Calculated properties

## Sc$_{2}$TeS (P4/mmm)
WC results
density of states within about 0.2 eV of the Fermi energy: 0.693 states/eV per atom
Fermi velocity averaged over the Fermi surface: 5.436 10⁵ m/s

## SrPd$_{2}$In (P6$_{3}$/mmc)
r2SCAN meta-GGA results
density of states within about 0.2 eV of the Fermi energy: 0.462 states/eV per atom

## SnBiS (C2/m)
r2SCAN meta-GGA results
density of states within about 0.2 eV of the Fermi energy: 0.215 states/eV per atom

## Mo$_{3}$Au$_{5}$ (Pmm2)
HSE06 hybrid DFT results
density of states within about 0.2 eV of the Fermi energy: 0.327 states/eV per atom

## Ta$_{2}$TiMoSi$_{4}$ (Pmm2)
r2SCAN meta-GGA results
density of states within about 0.2 eV of the Fermi energy: 0.394 states/eV per atom

## silver indium ditelluride (P3m1)
DFT (PBEsol) results
remark: doubtful: the average over energy may be far from the value at the Fermi level itself, and can even change the other way
density of states within about 0.2 eV of the Fermi energy: 0.177 states/eV per atom

## AlB$_{2}$NSb$_{2}$ (P3m1)
DFT (PBEsol) results
density of states within about 0.2 eV of the Fermi energy: 0.103 states/eV per atom
polycrystalline shear modulus in the Voigt-Reuss-Hill approximation: 68.63 GPa
polycrystalline Young's modulus (Hill): 170.2 GPa
C$_{11}$: 220.0 GPa
C$_{12}$: 60.79 GPa
C$_{13}$: 41.72 GPa

## TiAlMo$_{5}$ (Fmm2), pressure: 6 GPa
DFT (PBEsol) results
density of states within about 0.2 eV of the Fermi energy: 0.712 states/eV per atom

## LaScPtPdZn$_{4}$ (Amm2)
DFT (PBEsol) results
density of states within about 0.2 eV of the Fermi energy: 0.583 states/eV per atom

## IrAg$_{2}$CuAl$_{4}$ (P3m1), +1.5% equibiaxial strain in (0001), other strain components zero
BEEF-vdW results
density of states within about 0.2 eV of the Fermi energy: 0.251 states/eV per atom
strain energy: 6.105 meV/atom
avg. in-plane stress (+ = tension): 3.881 GPa

## Ca$_{8}$Pt (Fm$\bar{3}$m)
DFT-LDA results
remark: doubtful
density of states within about 0.2 eV of the Fermi energy: 1.016 states/eV per atom

## ZrAgGe (I4/mmm), on the lattice of ZrCuGe
OFR2 results
density of states within about 0.2 eV of the Fermi energy: 0.252 states/eV per atom